First-principles data

Formula, Space group, System, Method, PBE energy relative to the mixture of competing phases [meV atom⁻¹]
Al5C3N, P63mc, compare: mixture, PBE against the same mixture, 49
beta-Cu2P2O7, -, compare: mixture, PBE against the same mixture, -6
ZrTi2Si6, Cmcm, compare: mixture, PBE against the same mixture, 13
YZr3Si4, Pmma, compare: mixture, PBE against the same mixture, 32
BiCuOTe, P4/nmm, compare: mixture, PBE against the same mixture, 26
Li7Rh, Pmna, compare: mixture, PBE against the same mixture, 17
LiSr2FeN2, P42/mnm, compare: mixture, PBE against the same mixture, 31
Tl2Hg3Se4, C2/c, compare: mixture, PBE against the same mixture, -21
Ba2BiTaO6, R-3, compare: mixture, PBE against the same mixture, 6
Rb2Sc2SnSe5, P21/m, compare: mixture, PBE against the same mixture, 7
Ca2(OH)4·3H2O, C2, compare: mixture, PBE against the same mixture, 11
SrCuBi, P63/mmc, compare: mixture, PBE against the same mixture, 18